DFT results

Formula, Space group, System, Functional, Remark, Result
Hf3Ti3C2N4, P3m1, "Nb substituting for Hf (site 2 of 3), 1 in 12", HSE12s, -, density of electronic states g(E) within roughly 0.4 eV on either side of the Fermi level 0.244 states/eV per atom
CrRh2, P63/mmc, "(0001) surface, 19.1 Å film", GGA-PBEsol, -, workfunction 4.65 eV
Zn2Hg2S3Te, No. 156, "(11-20) slab, t_film = 4.0 Å", HISS, -, calculated band-gap energy 3.27 eV
CuCoLa2O6, No. 148, "(11-20) slab, t_film = 8.2 Å", r²SCAN, doubtful, CBM depth below vacuum 5.21 eV
La2SeF2Cl2, No. 166, "free-standing 2D crystal, 1-layer", vdW-DF2, -, VBM depth below vacuum 6.84 eV
Zr2Sc2O7, No. 12, "(110) slab, t_film = 5.3 Å", r²SCAN, -, E_surf 1.10 J m⁻²
W3Nb2Ta, No. 123, -, optB88-vdW, -, density of electronic states g(E) within roughly 0.2 eV on either side of the Fermi level 0.649 states/eV per atom
Al2InN3, No. 44, "neutral V_N center (next to 2 Al), simulation box of 54 atoms", r²SCAN, -, total spin magnetic moment of the cell 1 Bohr magnetons; maximum local spin moment 0.048 Bohr magnetons
Pt4S4SeTe3, No. 8, "Br_S center (site 1 of 3), sublattice concentration 1/12", HSE, doubtful: it includes the strain energy of another functional's geometry, ΔE_sub 0.87 eV
OsThSi3, No. 107, "neutral V_Os center, simulation box of 25 atoms", HSE, -, density of electronic states g(E) within roughly 0.4 eV on either side of the Fermi level 0.304 states/eV per atom
C15 Bi2Rb, -, "neutral V_Rb center, supercell size: 24 atoms, chemical potential limit: Bi-rich", GGA-PBEsol, "doubtful: the k-mesh, or the interpolation on it, may be too coarse", formation enthalpy 0.74 eV
SnInAu, No. 8, "Cd_In center (site 2 of 4), sublattice concentration 1/12", HSE, -, density of electronic states g(E) within roughly 0.4 eV on either side of the Fermi level 0.325 states/eV per atom
LuSF, R-3m, "(11-20) surface, 7.8 Å film", HSE, -, calculated band-gap energy 3.72 eV
Ir3FeRu, -, "(001) surface slab, thickness: approx. 10 Å, indexing: ordered cell, substitution: Pd for outermost Ir", BEEF-vdW, -, workfunction 5.17 eV
PdSr2, -, "(001) surface slab, about 10 Å thick, with lanthanum in place of the outermost strontium", HSE, -, calculated band-gap energy 0.00 eV
Ni2MnRhSe8, No. 12, -, GGA-PBEsol, not the ground state; doubtful: it includes the strain energy of another functional's geometry, heat of formation -0.34 eV atom⁻¹